Compound  Space group  System  Functional  Direction-averaged lattice thermal conductivity at 300 K from the phonon BTE with a machine-learning interatomic potential [W/(m·K)]  Phonon thermal conductivity in the direction of highest conductivity at 300 K from Boltzmann transport calculations with an ML potential [W/(m·K)]  Lowest directional lattice thermal conductivity at 300 K from the Boltzmann transport equation with a machine-learning interatomic potential [W/(m·K)]  Lattice thermal conductivity anisotropy ratio κ_max/κ_min at 300 K (BTE, machine-learned potential)  Orientation-averaged phonon thermal conductivity at 300 K excluding phonon-isotope scattering (BTE with MLIP force constants) [W/(m·K)]  Average fractional linewidth Γ/ω at T = 300 K from the phonon BTE with an ML potential [%]
beta-SeO2  -  temperature: 300  Boltzmann equation in PET-MAD, on a structure that the potential relaxed and DFT didn't  1.69  3.26  0.78  4.18  1.70  4.2
AcBr3  P63/m  temperature: 300  Boltzmann equation in PET-MAD (on a structure that the potential relaxed and DFT didn't)  1.00  1.50  0.70  2.04  1.00  3.7
HgB2O3F2  Cm  temperature: 300  Boltzmann equation in PET-MAD, on a structure that the potential relaxed and DFT didn't  4.88  7.12  2.66  2.67  4.94  2.2
Hg2SnSe4  I-4  temperature: 300  Boltzmann equation in PET-MAD, on a structure that the potential relaxed and DFT didn't  0.76  0.82  0.63  1.31  0.77  5.4
Ba2BiI  R-3m  temperature: 300  Boltzmann equation in PET-MAD, on a structure that the potential relaxed and DFT didn't  0.77  0.88  0.55  1.60  0.77  3.7
LaYO3  R3c  temperature: 300  Boltzmann equation in PET-MAD, on a structure that the potential relaxed and DFT didn't  7.05  7.54  6.08  1.24  7.05  2.3
LiAsTeS  P21/m  temperature: 300  Boltzmann equation in PET-MAD (on a structure that the potential relaxed and DFT didn't)  2.90  6.00  1.00  6.01  3.00  1.8
CsCdSb  P-6m2  temperature: 300  Boltzmann equation in PET-MAD, on a structure that the potential relaxed and DFT didn't  2.08  2.55  1.13  2.27  2.09  1.7